DFT results

monoclinic hafnium oxide [No. 14], Sc at the Hf position adjacent to N at the O position, charge +1, spin 1/2, on the O site with 3 Hf at a mean 2.08 Å, about C1 symmetry, nucleus: Hf with 6 O at 2.05 to 2.24 Å and 1 N at 2.22 Å, 2.22 Å from the atom with the most spin by hybrid DFT (HSE06) (remark: the isotropic part lacks core polarization) -> isotropic hyperfine coupling constant of ¹⁷⁷Hf -18.9 MHz, axial part (A∥ − A_iso)/2 of the ¹⁷⁷Hf hyperfine tensor -0.95 MHz
HZO (HfZrO4) [No. 7], Y at the Zr position adjacent to Ta at the Hf position, polar orthorhombic phase, Hf and Zr in alternate (001) planes, charge +1, spin 1/2, about C1 symmetry, nucleus: Hf with 7 O at 2.09 to 2.26 Å, 2.11 Å from the atom with the most spin by DD-PBE0 on HSE06 geometries (remark: a lower, rearranged state exists; the isotropic part lacks core polarization) -> isotropic hyperfine coupling constant of ¹⁷⁷Hf -18.1 MHz, axial part (A∥ − A_iso)/2 of the ¹⁷⁷Hf hyperfine tensor -0.58 MHz